According to PW91, PtCu (P4/mmm, #123) (remark: doubtful: it includes the strain energy of another functional's geometry) has an energy of mixing from Pt and Cu in the Fm-3m structure of -125.5 meV/atom.